{"formula": "CaCo2BeB2", "sg": "Cmmm", "xc": "DFT-r2SCAN", "magnetic moment per atom [μ_B/atom]": 0.0}
{"formula": "Ba3Co2O6", "sg": "I4/mmm", "xc": "r2SCAN+U", "magnetic moment per atom [μ_B/atom]": 0.0}